Simulation summary

Compound, System, Theory, Remark, Result
F atom in an interstitial site at the Σ11 (113) symmetric tilt grain boundary with tilt axis [1-10] in fluorite NiSi2, 1 solute atom per 0.72 nm², r²SCAN, not checked against measurements, "change in Griffith work of interfacial separation per solute atom (Rice-Wang, negative if embrittling), solute kept at the site where cleavage finds it -1.07 eV; change in work of separation per unit area (solute left in its as-cleaved position) -0.24 J/m^2; bulk-to-free-surface segregation energy of an interstitial solute in NiSi2, solute left as cleaved (negative ⇒ segregation favoured) -3.41 eV"
S at the coincidence interface of Ru(0001) with Ti-terminated TiN(111), "one solute atom per 1.01 nm², matched at 16:13 surface cells, rotated by 13.9°, TiN strained by 0.3% and 0.3%", GGA-PBEsol, "the same calculation in r2SCAN missed its lab check; an idealized interface, with no sites tried inside the TiN; the conductor would break within itself first", "Rice-Wang strengthening energy per solute atom (positive = strengthening, negative = embrittling), solute remaining on the TiN surface -3.44 eV"
S at the Cu/TiN coincidence phase boundary with (111) planes facing each other and Ti-terminated TiN, "one impurity atom per 0.66 nm², near-coincidence match of 4:3 surface cells, in-plane rotation 30°, misfit accommodated by straining TiN -2.4% and -2.4%", GGA-PBEsol, "the same calculation in r2SCAN missed its lab check; an idealized interface, with no sites tried inside the TiN; the conductor would break within itself first", "Rice-Wang strengthening energy per solute atom (positive = strengthening, negative = embrittling), solute remaining on the TiN surface -2.99 eV"
copper substituted for silicon at the (114)[1-10] symmetrical tilt grain boundary in C11b-structured WSi2, 1 solute atom per 0.82 nm², r²SCAN, not checked against measurements, "change in Griffith work of interfacial separation per solute atom (Rice-Wang, negative if embrittling), solute kept at the site where cleavage finds it 0.90 eV; change in work of separation per unit area (solute left in its as-cleaved position) 0.18 J/m^2; FS segregation energy of the solute from a substitutional site in bulk WSi2, solute remaining at the site exposed by cleavage (negative = bound) -0.39 eV"
Mn at the Σ5 (001) twist grain boundary in fcc Ir, one solute atom per 0.74 nm², r²SCAN, only its sign was checked against measurements, "ΔW_sep per solute atom (Rice-Wang), solute at the most stable site of either fracture surface, negative for embrittlement -0.17 eV; change in work of separation per unit area (solute at its most stable site on either fracture surface) -0.04 J/m^2"
Co_Si substitutional defect at the (110) twin boundary in MnP-type NiSi, 1 solute atom per 0.68 nm², GGA-PBEsol, not checked against measurements; the fracture surfaces are metastable, "ΔW_sep per solute atom (Rice-Wang), solute at the most stable site of either fracture surface, negative for embrittlement 0.01 eV"
F at the Rh/TiN coincidence phase boundary with (111) planes facing each other and Ti-terminated TiN, "one impurity atom per 1.00 nm², near-coincidence match of 16:13 surface cells, in-plane rotation 13.9°, misfit accommodated by straining TiN -0.4% and -0.4%", r²SCAN, "this method missed its lab check; an idealized interface, with no sites tried inside the TiN; the conductor would break within itself first", "Rice-Wang strengthening energy per solute atom (positive = strengthening, negative = embrittling), solute remaining on the TiN surface -4.16 eV; ΔW_sep/A, solute on the TiN fracture surface -0.67 J/m^2"
Ru_Al substitutional defect at the (112) symmetric [1-10]-tilt grain boundary in θ-CuAl2, 1 solute atom per 0.83 nm², r²SCAN, "not checked against measurements; a lower, rearranged form isn't counted; the fracture surfaces are metastable", "ΔW_sep per solute atom (Rice-Wang), solute at the most stable site of either fracture surface, negative for embrittlement 0.13 eV; change in work of separation per unit area (solute at its most stable site on either fracture surface) 0.03 J/m^2; E(solute at its most stable site on either fracture surface) − E(solute substituted in bulk CuAl2) -0.92 eV"